{"formula": "PbLa2Br2", "sg": "P-3m1, #164", "xc": "r2SCAN+rVV10", "mh (∥ ab) [m0]": 0.89, "hole mass parallel to the c-axis [m0]": 11}
{"formula": "Y4IrAg", "sg": "F-43m, #216", "xc": "r²SCAN", "Fermi-level DOS including spin-orbit effects [per eV per atom]": 0.93}
{"formula": "Mg3Pd12Sn", "sg": "P4/mmm, #123", "xc": "r²SCAN", "remark": "metallic, and in good metals electrons carry most of the heat", "ratio of bulk to shear moduli (K/G)": 3.40, "longitudinal sound velocity [km/s]": 4.57, "transverse wave speed cT [km/s]": 2.10, "mean sound velocity vm [km/s]": 2.37, "Debye temp. [K]": 284, "minimum phonon thermal conductivity [W m-1 K-1]": 0.79}
{"formula": "NiRhSi", "sg": "P4/nmm, #129", "xc": "r²SCAN", "plasma frequency ωp [eV]": 3.79, "root mean square (RMS) electron velocity on the Fermi surface [×10⁵ m/s]": 3.19, "interconnect figure of merit ρλ [×10⁻¹⁶ Ω m²]": 11.5, "ωp,min [eV]": 3.71, "maximum plasma frequency [eV]": 3.83, "ρλ product along the best axis [×10⁻¹⁶ Ω m²]": 11.5}